crystal; symmetry; case; functional; remark; result
HfTa4Nb5; P4/mmm, #123; -; vdW-DF3-opt1; -; density of states within about 0.2 eV of the Fermi level 1.512 states/eV per atom
CeNiAs; P-6m2, #187; As-site Si, substitution level 1/8; GGA-PBEsol; -; "lattice constant a 4.059 Å; lattice constant c 3.871 Å; mean distance from the doped site to its 3 nearest neighbours 2.297 Å; change in volume per atom -0.214 %"
In4GaBAs6; P1, #1; -; GGA-PBEsol; -; computed gap between filled and empty levels 0.000 eV
ordered Mg0.5Zn0.5La(110) surface; P4/mmm, #123; slab thickness = 8.0 Å; HSE06 hybrid DFT; doubtful: it includes the strain energy of another functional's geometry; surface energy 0.83 J/m²
La6As2P3Se; P-1, #2; -; r2SCAN meta-GGA; -; "lattice constant a 4.321 Å; lattice constant b 8.661 Å; lattice constant c 9.672 Å"
CaYPd4Al2; P-6m2; (11-20) surface, 8.6 Å film; mBEEF; -; work function 3.84 eV
Bi2Sb4Te9; P3m1; neutral Te vacancy (site 3 of 9), 45-atom cell; HSE06+D3(BJ); -; "computed widest gap near the Fermi level 0.745 eV; computed gap between filled and empty levels 0.745 eV"
AuGaS2; Ibam, #72; -; revTPSS; -; electron effective mass 0.25 electron masses
CrAl8(001) surface; I4/mmm, #139; slab thickness = 7.8 Å; r²SCAN+rVV10; -; surface energy 1.37 J/m²
ordered Mg0.5Cd0.5S0.75Te0.25; Cmmm, #65; neutral Cd-on-Mg antisite defect, 32-atom supercell; HSE06 hybrid DFT; -; density of states within about 0.4 eV of the Fermi level 0.050 states/eV per atom
NbW4AlN6; P3m1, #156; neutral Al-on-W antisite defect (site 3 of 4), 48 atoms per supercell, pure elements as reference; GGA-PBEsol; -; formation energy -0.22 eV
SrAg2Al3; P6/mmm; neutral Xe interstitial, 36-atom cell; r²SCAN+D3(BJ); -; density of states within about 0.4 eV of the Fermi level 0.273 states/eV per atom
SnBi4S7; P-3m1; Cl substituting for S (site 2 of 4), 1 in 21; rVV10; -; "computed widest gap near the Fermi level 0.502 eV; computed gap between filled and empty levels 0.000 eV"
MnPd3Ga2; P4/mmm; -; GGA-PBEsol; -; magnetic moment 0.70 μB per atom
Hf2CuSi4(001) surface; Cmcm, #63; slab thickness = 3.6 Å; GGA-PBEsol; -; "mean distance to the nearest neighbour 2.416 Å; distance between the film's outermost nuclei 2.650 Å; shortest distance between two atoms 2.219 Å"
In2Ga2S5Se; C2; (100) surface, 13.9 Å film; HSE06 hybrid DFT; doubtful: the cells may differ in a second way, such as a distortion that only some of them made, so their differences needn't come from the stated change; computed band gap 1.88 eV
antifluorite Mg2Ge; Fm-3m; V substituting for Mg, 1 in 32; DD-RSH-CAM; doubtful; computed gap between filled and empty levels 0.054 eV
AuAg4Zn4; I4/mmm, #139; -; GGA-PBEsol; -; "lattice constant a 8.701 Å; lattice constant c 3.662 Å; density 10.66 g/cm³; mean distance to the nearest neighbour 2.722 Å; shortest distance between two atoms 2.717 Å"
OsSbTe(100) surface; P21/c, #14; slab thickness = 12.1 Å; HSE06 hybrid DFT; -; computed smallest direct gap 0.625 eV
Sc4PdAg3; P4/mmm; -; GGA-PBEsol; -; volume 18.8 Å³ per atom
MgLa2Ni4Ge3; P-4m2, #115; -; BEEF-vdW; -; density of states within about 0.4 eV of the Fermi level 0.730 states/eV per atom
Ni5Cu; P-6m2; (11-20) surface, 7.4 Å film; GAM; -; "density of states within about 0.2 eV of the Fermi level 1.662 states/eV per atom; spin polarisation near the Fermi level -81.56 %; largest spin moment on one atom 0.776 μB"
Mo2Sn3Te10; C2/m; -; HSE06 hybrid DFT; -; computed band gap 0.00 eV
TiNb2Ge6; C222, #21; neutral vacant Ge site (next to 5 Ge, 4 Nb and 1 Ti), 36-atom supercell; BLYP; -; density of states within about 0.4 eV of the Fermi level 0.418 states/eV per atom
La2ScAg; P4mm, #99; neutral Sc-on-Ag antisite defect, 32 atoms per supercell, pure elements as reference; MACE-MPA-0 (machine-learned potential); -; formation energy 0.87 eV
HfNiGa; P-62m; (10-10) surface, 11.8 Å film; GGA-PBEsol; -; computed band gap 0.00 eV
InCdBr3(010) surface; Pnma, #62; slab thickness = 8.1 Å; N12; -; electron affinity 2.77 eV
Li2MnF5; C2/c; Pt substituting for Mn, 1 in 4; BLYP; -; "computed widest gap near the Fermi level 0.975 eV; computed gap between filled and empty levels 0.975 eV"
AgAlSe2O8; C2/m; -; GGA-PBEsol; -; bulk modulus 45 GPa
SrAg6F8; R-3, #148; -; GGA-PBEsol; -; "lattice constant a 9.179 Å; lattice constant c 9.415 Å"
Cu2ZnGeTe4; I-4, #82; -; HSE06 hybrid DFT; -; computed gap between filled and empty levels 0.597 eV
HfSn2SiO8(010) surface; Immm, #71; slab thickness = 9.8 Å; HSE03; -; electron affinity 4.98 eV